DFT results

Crystal & Symmetry & Method & Result \\
\hline
beta-thulium pyrosilicate & - & r²SCAN & average Bader volume of Tm 12.8 Å3; average Bader volume of Si 2.7 Å3; average Bader volume of O 15.3 Å3 \\
Mg16IrAl12 & R3m & r²SCAN & average Bader volume of Mg 7.9 Å3; average Bader volume of Ir 39.1 Å3; average Bader volume of Al 32.5 Å3 \\